Computed values

Within rev-vdW-DF2 on r2SCAN+rVV10 geometries, one He atom in a-SiO2 (lowest-energy interstitial site of one cell, centre 3.05 Å from the nearest pristine host atom, shortest contact with the host He···O 3.05 Å) (remark: not checked against measurements; a learned potential made the glass) is found to have an incorporation energy relative to the isolated gas species (negative if bound) of -0.05 eV.

Within vdW-DF2, Si2H6 adsorbed on bare NiSi(010), in the setting Pnma, whose b is the shortest axis (coverage 0.89 per nm², intact) (remark: the thin slab distorts; the surface is metastable, as it has a lower form; at best metastable, as a reacted form is lower in r2SCAN+rVV10) is found to have a closest bonding distance of adsorbate Si to surface Ni of 2.33 Å.

Within optB88-vdW//rev-vdW-DF2, WOCl adsorbed on Si-terminated t-WSi2(112) (remark: the same calculation in rev-vdW-DF2 missed its lab check) is found to have an adsorbate binding energy (negative = attractive) of -5.98 eV and a formation energy taking W(s), HCl(g), H2O(g) and H2(g) as the reference states of -2.20 eV.

Within PBE0-D3(BJ), gaseous MgCpCl is found to have a permanent dipole moment of 3.02 D, an ε_HOMO of -7.32 eV, a theoretical ε_LUMO − ε_HOMO of 6.51 eV, a zero-point correction of 223.8 kJ/mol, a standard-state entropy at 298 K of 334 J/(mol K) and a calculated harmonic wavenumber of the strongest IR absorption band of 810 1/cm.

the gas-phase dissociative ionization e⁻ + SnH(OMe)2 → SnH(OMe) + OCH3⁺ (rearranged) + 2 e⁻ was studied in B2GP-PLYP-D3(BJ)//ωB97X-D3(BJ) (remark: not checked against measurements), where its thermochemical threshold Eth(0 K) equals 8.92 eV.

Within PBE0-D3(BJ)//ωB97X-D3(BJ), the gas-phase dissociation CH2NHMe → MeN=CH2 + H (parent molecule: methylaminomethyl radical) (remark: not checked against measurements) is found to have a bond dissociation energy (BDE) at 0 K of 1.61 eV.

Within LAK + Landauer transport, the bcc W(001) / 8.3 O atoms per nm² / bcc W(001) junction (listed from the bottom up, close-packed rows parallel) (remark: the same calculation in r2SCAN missed its lab check on sharp joins of pure metals; an idealized interface; a lower structure may exist) is found to have an AR of 1.41 fΩ m², an average electron reflection coefficient of 52.2 % and a ballistic Landauer conductance per unit area of 0.3706 ×10¹⁵ S/m².

Within optB88-vdW//r2SCAN+rVV10, the reaction O-[C3H9Si]* + HfCp(NMe2)3 → O-Hf(C5H5)(NMe2)2* + [C3H9Si]NMe2 (HfCp(NMe2)3 = (cyclopentadienyl)tris(dimethylamido)hafnium) at a full inhibitor layer of (dimethylamino)trimethylsilane (bound by SiMe3(NMe2) + H* → SiC3H9* + C2H7N; 2.5 per nm²), less one molecule per cell, on a-HfO2 with a surface OH coverage of 6.7 per nm² (1.19 nm² supercell) (remark: not checked against measurements; from a constrained structure, not a true saddle; one patch of a glass that a learned potential made; the true top may be higher) is found to have a transition-state level, with the zero of energy at the separated reactants of 0.73 eV and a transition-state energy relative to the adsorbed state of 2.14 eV.

An O atom (bonded to 1 In and 2 Ga; 2.83 Å from the defect) at interstitial H (charge -1; as a hydroxyl; nearest metals Ga at 2.4 Å, In at 2.5 Å, Ga at 2.8 Å, Ga at 2.9 Å and In at 3.0 Å) in amorphous In-Ga-Zn oxide (In:Ga:Zn = 1:2:1) was studied in r²SCAN (remark: not checked against measurements; a learned potential made the glass; it may ionize in a larger cell; metals trap two of the electrons, and in HSE06 such forms are almost never as stable as charge +1; includes a lasting rearrangement of the glass; without the cell's charged background, about 0.2 eV higher per unit of positive charge; with the core hole its sign may differ), where its O 1s binding energy shift in the initial-state approximation, relative to the O mean in the pristine film equals -0.26 eV and its initial-state O 1s core-level binding energy shift relative to the same atom in the defect-free structure equals -0.17 eV.

Within HSE06-D3//r2SCAN+rVV10, Hf(NEt2)4 adsorbed on amorphous Si3N4 with 4.3 NH2 and 4.3 NH per nm² (0.43 intact molecules per nm²) (remark: not checked against measurements; one small patch, and a learned potential made the glass; the surface is metastable, as it has a lower form) is found to have an electronic adsorption energy ΔE_ads, exothermic negative of -1.26 eV.

Within LDA, rutile-structured TiO2 with 1 magnesium substituted for titanium and 1 missing oxygen atom per 8 formula units (+2% biaxially strained (110) film, most favorable arrangement found, P1 structure, a ≤ b in the ideal rutile setting, single-domain fixed-strain response at 0 K) (remark: the same calculation in r2SCAN+rVV10 missed its lab check; for one orientation of the dopants; the cell is polar, so this may be a frozen ferroelectric's response; undoped rutile TiO2 comes out much too soft) is found to have an orientationally averaged static dielectric constant of 241, an out-of-plane static κ of 46.6, a static relative permittivity along the a axis of 74.6, a static dielectric constant along b of 75.8 and a zero-frequency relative permittivity for E ∥ c of 570.

Within r2SCAN with HSE06 band edges, a Ca dopant on a Si site (Ca(Si)) in 4H-CSi (site 2a, first coordination shell 4 × C, average site–C distance 1.88 Å) is found to have an E_ZPL (hole capture, initial charge -2) of 1.74 eV, a Franck-Condon shift dFC for capture of a hole by a center of charge -2 of 0.28 eV, a mean phonon energy ħω for hole capture at q = -2 of 66 meV, a lower limit of the Huang-Rhys parameter for hole capture at q = -2 of 4.3, a classical hole capture barrier from the configuration coordinate diagram (initial charge -2) of 1.86 eV and a free-to-bound emission linewidth at 300 K (hole capture in charge state -2) of 0.35 eV.